Computed values

ZrPtZn11 in C2/m, No. 12 / r²SCAN / unscreened plasma energy of free electrons: 4.91 eV / least unscreened plasma energy over polarisations: 4.27 eV / lowest plasmon: 13.38 eV / plasmonic quality −ε1/ε2 at 633 nm: 0.22 / sunlight absorbed by an opaque piece: 36 % / daylight through a 10 nm film: 24 %
Ti2NiIr2AuAl2 in P-4m2, No. 115 / r²SCAN / unscreened plasma energy of free electrons: 1.66 eV / least unscreened plasma energy over polarisations: 1.56 eV / lowest plasmon: 16.57 eV / sunlight absorbed by an opaque piece: 45 % / daylight through a 10 nm film: 20 % / width of hyperbolic range: 0.00 eV
BaPdAl4 in Pmma / r²SCAN / unscreened plasma energy of free electrons: 3.37 eV / least unscreened plasma energy over polarisations: 2.93 eV / lowest plasmon: 12.19 eV / sunlight absorbed by an opaque piece: 42 % / daylight through a 10 nm film: 21 % / width of hyperbolic range: 0.00 eV
Y6SbP3Se2 in C2/m, No. 12 / r²SCAN / unscreened plasma energy of free electrons: 3.92 eV / least unscreened plasma energy over polarisations: 3.55 eV / lowest plasmon: 16.29 eV / sunlight absorbed by an opaque piece: 64 % / daylight through a 10 nm film: 57 % / width of hyperbolic range: 0.00 eV